Simulation summary

[transition-state theory on optB88-vdW//r2SCAN+rVV10] bare Ru(0001) surface, HfCl4 adsorbed on a full inhibitor layer of butanal (bound by butanal → C4H7O* + ½ H2; 3.8 per nm²), less one molecule per cell,, 1.57 nm² supercell, gas pressure 10 Pa (remark: not checked against measurements; the inhibitors move aside, over an unknown barrier; with estimated vibrations): log10 θ_eq of the intact molecule at 250 °C, neglecting reactions = 0.0
[r2SCAN meta-GGA] amorphous In-Ga mixed oxide with a molar In-to-Ga ratio of 1:5, O atom (bonded to 1 In and 2 Ga at 1.85 to 2.11 Å) (the lower in coupling of 2 such), undefected host, quenched structure no. 2 (remark: such values missed their lab check; a learned potential made the glass): ¹⁷O quadrupole coupling C_Q (eQV_zz/h) = 4.98 MHz, asymmetry parameter η of the electric field gradient tensor = 0.38